Simulation summary

- SiH₃Cl on the Si-terminated RhSi(011) surface (MnP type, axes b < a < c) with a precoverage of 20.2 Rh per nm², simulation cell of 1.58 nm² in the surface plane: rev-vdW-DF2 (remark: an adsorbed state may be short-lived; it may split as it lands) d_min(Cl–Rh), adsorbate Cl to surface Rh 2.42 Å, longest Si–H bond in the adsorbed species 1.49 Å, intramolecular Si–Cl bond length of the adsorbed species 2.13 Å